We ran rSCAN on AlGa3NPAs2 (Cm) (remark: doubtful: it includes the strain energy of another functional's geometry) and found that its formation enthalpy is -0.48 eV per atom. We ran BEEF-vdW on MoV<sub>2</sub>CrN<sub>4</sub> (P3m1, No. 156) (remark: doubtful: it includes the strain energy of another functional's geometry) and found that its formation enthalpy is -0.68 eV per atom. When Sn<sub>2</sub>Ge<sub>6</sub>Se<sub>6</sub>TeS (Imm2, No. 44) is calculated with DFT-HSE06, the formation enthalpy is -0.18 eV per atom. We ran DFT (LDA) on Zr5Ta3C4 (Cm) (remark: doubtful: it includes the strain energy of another functional's geometry) and found that its formation enthalpy is -0.59 eV per atom. When CdSr<sub>2</sub>O<sub>3</sub> (Immm, No. 71) is calculated with OFR2 (remark: doubtful: it includes the strain energy of another functional's geometry), the formation enthalpy is -2.26 eV per atom. When Hf5Ru4In (P4/mmm) is calculated with WC (remark: doubtful: it includes the strain energy of another functional's geometry), the formation enthalpy is -0.64 eV per atom. When Nb<sub>2</sub>TiSi<sub>3</sub>Ge<sub>3</sub> (C2, No. 5) is calculated with DFT-PBEsol, the formation enthalpy is -0.56 eV per atom. We ran DFT-HSE06 on Na3NbSe4 (I-43m) and found that its formation enthalpy is -1.08 eV per atom. We ran DFT-r2SCAN on In<sub>2</sub>Sr<sub>2</sub>O<sub>5</sub> (C2/m, No. 12) and found that its formation enthalpy is -2.32 eV per atom. We ran MACE-MPA-0 (machine-learned potential) on Ta<sub>15</sub>PbBaO<sub>32</sub> (R3, No. 146) and found that its formation enthalpy is -2.83 eV per atom. When Ti4Rh8NiPd3 (I4/mmm) is calculated with BEEF-vdW (remark: doubtful: it includes the strain energy of another functional's geometry), the formation enthalpy is -0.56 eV per atom. When AuCs<sub>2</sub>Br<sub>7</sub> (I4/mmm, No. 139) is calculated with DFT-r2SCAN, the formation enthalpy is -1.12 eV per atom. When NbW2S3Te3 (Cm) is calculated with rev-vdW-DF2 (remark: doubtful: it includes the strain energy of another functional's geometry), the formation enthalpy is -0.57 eV per atom. We ran DFT-PBEsol on Al<sub>5</sub>Cu<sub>2</sub>Ru<sub>2</sub>Ni (Cm, No. 8) and found that its formation enthalpy is -0.34 eV per atom. When Cu<sub>2</sub>NiPt (I-4m2, No. 119) is calculated with DFT-PBEsol, the formation enthalpy is -0.06 eV per atom. When Sn<sub>3</sub>Cu<sub>2</sub> (P6<sub>3</sub>/mmc, No. 194) is calculated with MS-PBEl (remark: doubtful: it includes the strain energy of another functional's geometry), the formation enthalpy is -0.03 eV per atom. When CdAg<sub>2</sub>GeTe<sub>4</sub> (I-4, No. 82) is calculated with DFT-HSE06, the formation enthalpy is -0.27 eV per atom. When Pt<sub>2</sub>Cu<sub>2</sub>RuTa (Imm2, No. 44) is calculated with DFT-PBEsol, the formation enthalpy is -0.10 eV per atom. When PdBaO<sub>3</sub> (C2/m, No. 12) is calculated with DFT (LDA) (remark: doubtful: it includes the strain energy of another functional's geometry), the formation enthalpy is -1.76 eV per atom. We ran MS2 on Ti3MoWRh (I4/mmm) (remark: doubtful: it includes the strain energy of another functional's geometry) and found that its formation enthalpy is -0.30 eV per atom. We ran DFT-r2SCAN on Al<sub>3</sub>Ga<sub>3</sub>In<sub>2</sub>As<sub>8</sub> (R3m, No. 160) and found that its formation enthalpy is -0.48 eV per atom. We ran AM05 on ZnAu<sub>2</sub>CuBa<sub>4</sub> (Cm, No. 8) (remark: doubtful: it includes the strain energy of another functional's geometry) and found that its formation enthalpy is -0.27 eV per atom. We ran DFT-PBEsol on CuLaCa<sub>2</sub> (P4mm, No. 99) and found that its formation enthalpy is 0.00 eV per atom. When Ag4In4Se5S3 (P1) is calculated with MACE-MPA-0 (machine-learned potential), the formation enthalpy is -0.44 eV per atom. We ran DFT-PBEsol on CsRbBr2F2 (I4mm) and found that its formation enthalpy is -1.90 eV per atom. We ran MS-PBEl on BiSn<sub>3</sub>In (P2<sub>1</sub>/m, No. 11) (remark: doubtful: it includes the strain energy of another functional's geometry) and found that its formation enthalpy is 0.04 eV per atom. When Al<sub>6</sub>NiCu<sub>3</sub>Pt<sub>6</sub> (I4mm, No. 107) is calculated with PET-OMat-S (machine-learned potential), the formation enthalpy is -0.50 eV per atom. When Hg<sub>4</sub>CdS<sub>5</sub> (I-4, No. 82) is calculated with DFT-PBEsol, the formation enthalpy is -0.26 eV per atom. We ran DFT-r2SCAN on Cd<sub>2</sub>Ba<sub>4</sub>AsP<sub>3</sub> (Cm, No. 8) and found that its formation enthalpy is -1.05 eV per atom. When AgCu<sub>2</sub>Ti<sub>3</sub>S<sub>8</sub> (R-3m, No. 166) is calculated with DFT-r2SCAN, the formation enthalpy is -1.06 eV per atom. When YPdAuAg (I-4m2) is calculated with DFT-HSE06 (remark: doubtful: it includes the strain energy of another functional's geometry), the formation enthalpy is -0.68 eV per atom. When CaPtAuAl2 (P4/nmm) is calculated with PET-OMAD-S (machine-learned potential), the formation enthalpy is -0.82 eV per atom.